| crystal | symmetry | case | functional | calculated direct band gap [eV] |
|---|---|---|---|---|
| SnSi<sub>2</sub>Ge<sub>3</sub> | I-4m2, no. 119 | biaxially strained by +3% in the (001) plane, cell otherwise fixed | HSE06 | 0.627 |